ordered Ga0.5Al0.5N in P4/nmm, #129, at 8 gigapascals
functional: HSE06+BSE
refractive index at 589 nm including excitonic effects: 2.440

CsRb2SbF6 in R3, #146
functional: CAM-B3LYP
mean atomic volume: 22.2 Å³/atom

NiIn in P63/mmc, #194
functional: BEEF-vdW
mean atomic volume: 18.5 Å³/atom

Cr2Co in Fd-3m, #227
functional: mBEEF
remark: doubtful: the average over energy may be far from the value at the Fermi level itself, and can even change the other way
density of states within about 0.2 eV of the Fermi energy: 0.867 states/eV per atom

Cs3K3TeS2Se3 in R3, #146
functional: GGA-PBEsol
enthalpy of formation: -0.92 eV/atom

SrLaNS in R3m
functional: r²SCAN
electron effective mass m*: 0.57 m₀

GeSbS3 in R-3, #148
functional: SevenNet-l3i5+D3(BJ) (machine-learned potential)
shear modulus (VRH average): 12.38 GPa
E_VRH: 32.76 GPa
elastic modulus C11: 58.25 GPa
elastic modulus C12: 31.87 GPa
elastic modulus C13: 14.57 GPa
elastic modulus C33: 46.50 GPa

Se2Br in C2/m, #12, constrained to the Se2Cl lattice
functional: M06-SX
calculated smallest direct gap: 2.102 eV

AuZn4 in Immm, #71, constrained to the AuAg4 lattice
functional: r²SCAN
remark: without LO-TO splitting
highest phonon wavenumber at q = 0 (without LO–TO splitting): 111 cm^-1

Ti5Ru4Al in P4/mmm, #123
functional: MACE-MPA-0 (machine-learned potential)
mean atomic volume: 14.9 Å³/atom

Sr2PdPtH8 in C2/m
functional: HSE
electron effective mass m*: 0.32 m₀

H2InBr5 in P1, #1, constrained to the H2GaBr5 lattice
functional: HSE06+D3(BJ)
lowest optical phonon frequency at Γ (imaginary shown as negative): 38.50 cm^-1